Al4P3Sb (space group Amm2), +1% uniaxial strain along [100]
functional: GGA-PBEsol
unit-cell parameter a: 4.022 Å
unit-cell edge length b: 7.978 Å
lattice constant c: 11.22 Å
ρ: 2.977 g/cm^3
average nearest-neighbour interatomic distance: 2.406 Å
shortest Sb–neighbor distance in the first coordination shell: 2.560 Å

Zr6NiInGa (space group P-6, No. 174)
functional: GGA-PBEsol
polycrystalline P-wave velocity: 4.972 km s⁻¹
transverse sound velocity v_t of the polycrystalline aggregate: 2.617 km s⁻¹
Debye temperature from elastic constants: 320.6 K

SrLa2TiO6 (space group C2/m)
functional: GGA-PBEsol
minimum optical phonon frequency ω_min at the Γ point (imaginary modes negative): -52.73 cm-1

K4Na2Li2Te3Se (space group Fmm2, No. 42)
functional: GGA-PBEsol
CBM effective mass: 0.23 m_e

CdAu2Sn (space group Fm-3m)
functional: vdW-DF-cx
volume per atom: 20.0 Å^3/atom

B4 MgS
functional: GLLB-SC
calculated bandgap energy: 6.33 eV

AuCu2Sn (space group Amm2)
functional: PET-OMat-S (machine-learned potential)
volume per atom: 16.5 Å^3/atom

Fr2AgBiBr2Cl4 (space group I4/mmm)
functional: r²SCAN
heat of formation: -1.51 eV/atom

Cs2SrMgBi2 (space group P-4m2)
functional: HSE12
CBM effective mass: 0.13 m_e

La2AgSn3 (space group Cm, No. 8)
functional: r²SCAN+SOC
volume per atom: 27.6 Å^3/atom

Sn5Ge4Si (space group R3m)
functional: GGA-PBEsol
minimum optical phonon frequency ω_min at the Γ point (imaginary modes negative): 27.59 cm-1

D022 NbNi3
functional: r²SCAN+SOC
average DOS within approximately ±0.2 eV of the Fermi level: 0.398 states/eV per atom
mean carrier speed at the Fermi energy: 4.187 10⁵ m/s

Sr2CuAg3Te4 (space group C222)
functional: GGA-PBEsol
direction-averaged hole mass m_h (harmonic mean): 0.410 m_e
highest zone-center phonon frequency of the computed cell: 143.8 cm-1
mixing enthalpy with respect to I4/mmm SrAg2Te2 and I4/mmm SrCu2Te2: 15.90 meV/atom

In2Ga3BP6 (space group Pmm2)
functional: r²SCAN
CBM effective mass: 0.35 m_e

CsRbPtH2 (space group R3m, No. 160)
functional: GGA-PBEsol
volume per atom: 28.8 Å^3/atom

CaCu4In (space group F-43m, No. 216)
functional: vdW-DF-C09
remark: without LO-TO splitting
highest Γ-point phonon frequency: 259 cm-1

ScBi3Se4Te2 (space group Cm, No. 8)
functional: r²SCAN+D3(BJ)
heat of formation: -0.71 eV/atom

InAl4P4As (space group R3m)
functional: r²SCAN
unit-cell parameter a: 3.960 Å
lattice constant c: 48.57 Å
ρ: 3.184 g/cm^3
average nearest-neighbour interatomic distance: 2.395 Å
shortest In–neighbor distance in the first coordination shell: 2.490 Å
largest In–ligand distance in the first coordination shell: 2.554 Å

YHf2TaO8 (space group I-4m2, No. 119), using the YGe2TaO8 cell parameters
functional: DD-RSH-CAM
calculated bandgap energy: 6.28 eV

BaGaAlSe4 (space group P4/nbm)
functional: optB88-vdW
heat of formation: -1.27 eV/atom

CdBe5S4Te2 (space group P3m1, No. 156)
functional: GGA-PBEsol
minimum optical phonon frequency ω_min at the Γ point (imaginary modes negative): 38.73 cm-1

MgPtO3 (space group Cmcm)
functional: HSE06
calculated smallest valence-to-conduction band gap at the same k-point: 3.680 eV
direction-averaged hole mass m_h (harmonic mean): 2.075 m_e

YGaAl2N4 (space group Pmm2, No. 25)
functional: r²SCAN
CBM effective mass: 0.57 m_e

IrRhPt4Al4 (space group C2/m, No. 12)
functional: r²SCAN+rVV10
average DOS within approximately ±0.4 eV of the Fermi level: 0.226 states/eV per atom